First-principles data

r2SCAN gives In₂Zr₃N₂ in R3̄m a mass per unit volume of 7.57 g/cc, a ΔE vs. competing phases of 102 meV/atom, a cohesive energy of 5.68 eV/atom and a density of states at the Fermi energy of 0.45 per eV per atom. r2SCAN+rVV10 gives Ca₃GeO₆ in Pnma a mass per unit volume of 3.56 g/cc, a ΔE vs. competing phases of 37 meV/atom and a cohesive energy of 5.39 eV/atom. r2SCAN gives IrOsTaMg in F4̄3m a mass per unit volume of 15.98 g/cc, a ΔE vs. competing phases of -20 meV/atom and a cohesive energy of 6.77 eV/atom. r2SCAN gives HfLi₂TeO₆ in R3̄ a mass per unit volume of 6.45 g/cc and a cohesive energy of 5.21 eV/atom. r2SCAN+U+rVV10 predicts that CuAl2O4 in I41/amd has a mass per unit volume of 4.64 g/cc and a ΔE vs. competing phases of 46 meV/atom. As measured, CuAl2O4 (spinel, Fd-3m) has a density of 4.6 g/cm³ (X-ray density). r2SCAN gives Cu₂PoO₄ in I4₁/a a mass per unit volume of 8.43 g/cc, a ΔE vs. competing phases of 9 meV/atom and a cohesive energy of 3.94 eV/atom. r2SCAN predicts that delta-Ni₃Sb has a mass per unit volume of 9.87 g/cc, a ΔE vs. competing phases of 27 meV/atom, a cohesive energy of 4.23 eV/atom and a density of states at the Fermi energy of 0.70 per eV per atom. r2SCAN gives Zn₂Ba₄O in P4/nmm a mass per unit volume of 5.01 g/cc, a ΔE vs. competing phases of 49 meV/atom, a cohesive energy of 2.85 eV/atom and a density of states at the Fermi energy of 0.59 per eV per atom. r2SCAN+U predicts that V₉O₂₃ in Pmmn has a mass per unit volume of 2.81 g/cc and a ΔE vs. competing phases of 82 meV/atom. r2SCAN+U gives magnesium cobaltite in Fd3̄m a mass per unit volume of 5.18 g/cc and a ΔE vs. competing phases of -17 meV/atom. r2SCAN+rVV10 predicts that BeAg₂SiS₄ in Pc has a mass per unit volume of 4.17 g/cc, a ΔE vs. competing phases of 7 meV/atom and a cohesive energy of 4.07 eV/atom. r2SCAN gives Hf₄CN₂ in C2/m a mass per unit volume of 13.19 g/cc, a ΔE vs. competing phases of 102 meV/atom, a cohesive energy of 7.47 eV/atom and a density of states at the Fermi energy of 0.25 per eV per atom. r2SCAN+rVV10 predicts that K₂SiTeO₆ in R3 has a mass per unit volume of 4.11 g/cc, a ΔE vs. competing phases of 64 meV/atom and a cohesive energy of 4.62 eV/atom. r2SCAN gives Al₅Ga₃Ge₆SiAs₉ in Cm a mass per unit volume of 4.49 g/cc, a ΔE vs. competing phases of 74 meV/atom, a cohesive energy of 3.65 eV/atom and a density of states at the Fermi energy of 0.21 per eV per atom. r2SCAN gives Zr₂Sc₃CsN₆ in P3̄m1 a mass per unit volume of 5.49 g/cc, a ΔE vs. competing phases of 29 meV/atom and a cohesive energy of 6.19 eV/atom. r2SCAN+U+rVV10 predicts that Mo₃ZnF₂₀ in P1̄ has a mass per unit volume of 3.83 g/cc and a ΔE vs. competing phases of 52 meV/atom. r2SCAN predicts that Ba₂LiB₅O₁₀ in P2₁/m has a mass per unit volume of 3.93 g/cc, a ΔE vs. competing phases of -21 meV/atom and a cohesive energy of 6.46 eV/atom. r2SCAN gives Ga₂Hf in I4₁/amd a mass per unit volume of 10.27 g/cc, a ΔE vs. competing phases of -7 meV/atom, a cohesive energy of 4.54 eV/atom and a density of states at the Fermi energy of 0.29 per eV per atom. r2SCAN predicts that VAgF₆ in P2₁/m (spin polarisation off) has a mass per unit volume of 3.93 g/cc and a cohesive energy of 4.15 eV/atom. r2SCAN gives ZrAl2 in Cmmm a mass per unit volume of 4.47 g/cc, a ΔE vs. competing phases of 50 meV/atom and a density of states at the Fermi energy of 0.29 per eV per atom. In experiments on ZrAl2 (P63/mmc), the density is 4.561 g/cm³ (X-ray density). r2SCAN predicts that Nb₂₄NaC₁₂O₈ in P3̄m1 has a mass per unit volume of 6.79 g/cc, a ΔE vs. competing phases of 50 meV/atom, a cohesive energy of 7.18 eV/atom and a density of states at the Fermi energy of 0.27 per eV per atom. r2SCAN gives Cd₂Cs₂AsTeCl in I4mm a mass per unit volume of 4.99 g/cc, a ΔE vs. competing phases of 13 meV/atom and a cohesive energy of 2.51 eV/atom. r2SCAN gives GaRhSc₂ in Fm3̄m a mass per unit volume of 6.17 g/cc, a ΔE vs. competing phases of 61 meV/atom, a cohesive energy of 4.90 eV/atom and a density of states at the Fermi energy of 0.50 per eV per atom. r2SCAN gives AgTa₂ in C2/m a mass per unit volume of 14.56 g/cc, a ΔE vs. competing phases of 37 meV/atom, a cohesive energy of 6.23 eV/atom and a density of states at the Fermi energy of 0.88 per eV per atom.